1. bixbyite In$_2$O$_3$ (Ia$\bar{3}$), Ir substituting for In (Ir$_{\mathrm{In}}$), charge +3, spin 3/2, on the In site with 6 O at a mean 2.18 Å, about S6 symmetry, nucleus: In with 6 O at 2.09 to 2.38 Å, 3.4 Å from the atom with the most spin, mean of 6 alike: r²SCAN on HSE06 geometries (remark: the isotropic part lacks core polarization) isotropic hyperfine coupling constant a$_{iso}$ for ¹¹⁵In 6.99 MHz, ¹¹⁵In anisotropic HF coupling A$_{aniso}$ (A∥ = A$_{iso}$ + 2A_aniso) 2.74 MHz